| Crystal | System | Method | Remark | Result |
|---|---|---|---|---|
| (0001)-oriented hexagonal La2O3 with a hydroxylated surface carrying 10.0 OH sites per nm² | C atom (in C6H16N2Zr; bonded to 2 H, N and C; one of 2 alike) of the adsorbed product of the step O-H* + O-Zr(NEtMe)3* → (O)2Zr(NEtMe)2* + HNEtMe (earlier: Zr(NEtMe)4 binds at O-H and loses NEtMe as HNEtMe), coverage 0.83 per nm² | PBEsol ΔSCF on r²SCAN+rVV10 geometries | its lab check passed, but had no case like this; one of several forms of this termination; the surface is metastable, as it has a lower form; the product may have lower forms; a little less sure, as it converged slowly | core-level C 1s binding energy (from the vacuum level of the adsorbate-free surface, calibrated to one measured line) 289.10 eV |
| a-InGaZnO (In:Ga:Zn = 5:1:6) | O atom (bonded to 2 In, 1 Ga and 1 Zn; 3.96 Å from the defect) at interstitial H (charge -1; as H on metal; nearest metals In at 1.8 Å, In at 1.9 Å, In at 2.8 Å, Ga at 3.1 Å and In at 3.5 Å) | HSE06 on r²SCAN geometries | such values missed their lab check; a learned potential made the glass; usually not the lowest form at this charge; includes a lasting rearrangement of the glass | quadrupole coupling C_Q of ¹⁷O 3.77 MHz |
| otherwise clean AlN(10-10) | reaction GaCl2* → GaCl* + Cl* (decomposition of an adsorbed fragment; the group's Cl moves to a surface Al atom that is three or more bonds from its site, and its Ga atom bonds to a surface N atom that is two bonds from its site) at two bonded surface atoms (Al-H and N-GaCl2), 1.23 nm² cell | r²SCAN+rVV10 | the surface rearranged as it relaxed; so low a frequency is only rough | lower bound on the transition state's imaginary frequency 54 cm-1 |
| reaction Ru(chd)(CO)* → Ru(chd)* + CO* on Ru/Si-terminated CsCl-type RuSi(110) precovered with 14.4 Si per nm² | 0.97 nm² cell, chd: 1,3-cyclohexadiene | harmonic transition-state theory on rev-vdW-DF2 | this method missed its lab check on clean surfaces' barriers; the surface itself rearranges; an adsorbed state may be short-lived; the saddle has no imaginary mode on a rigid slab | log10 of the backward rate constant in s⁻¹ (300 °C, per site at unit coverages) 5.0 |